Computed values

| crystal | system | theory | remark | result |
|---|---|---|---|---|
| isolated Bi(ads) at step B (triangular microfacet) of Zn(0001) | - | PBEsol | the same calculation in r2SCAN+rVV10 missed its lab check on barriers; the adatom is metastable, as it's lower once it enters or rearranges the surface | diffusion barrier for hops on the terrace above the step 0.052 eV; step-edge diffusion barrier (hopping along the step's foot) 0.324 eV; hopping barrier for interlayer transport down the step, measured from the upper-edge site 0.763 eV; Schwoebel barrier for hopping over the step edge (descent saddle less terrace saddle) 0.020 eV |
| CF₂C(O)CC(CF₂)O adsorbed on Al/Cu-terminated η2-CuAl(001) (axes b < c < a) | - | RPBE//rev-vdW-DF2 | the same calculation in rev-vdW-DF2 missed its lab check | formation energy w.r.t. H₂O(g) + CH₄(g) + HF(g) + H₂(g) 10.82 eV |
| a-SiO₂ surface at a coverage of 4.1 OH/nm² | band of the twist of CH2 bonded to C and N (mixed with the wag of CH2 bonded to C and N; one mode per cell) at the reacting site after the step (O)2Hf(NEtMe)2* + H2O → (O)2Hf(NEtMe)(OH)* + HNEtMe (earlier: Hf(NEtMe)4 binds at O-H and loses NEtMe as HNEtMe, then the grafted group loses NEtMe as HNEtMe to another O-H), 1.5 nm² supercell | PBEsol | such values missed their lab check in r2SCAN+rVV10; one small patch, and a learned potential made the glass; the product may have lower forms | harmonic normal-mode frequency 1286 cm-1 |
| ZnF₂(110) | reaction Zn* + 2 F* + 2 iPrOH(g) → Zn vacancy + Zn(OiPr)2(g) + 2 HF(g) at a top Zn atom (originally bonded to 5 F), surface unit cell of 1.65 nm² | r2SCAN+rVV10 | this method missed its lab check on which materials etch | ΔE_rxn per atom removed (overall reaction) 4.62 eV |